DFT results

[DFT-PBEsol] Cd2Mg2SSe3 in No. 156: Debye characteristic temperature from elastic data = 213.1 K
[DFT-PBEsol] Y2AgF8 in No. 12: Debye characteristic temperature from elastic data = 337.6 K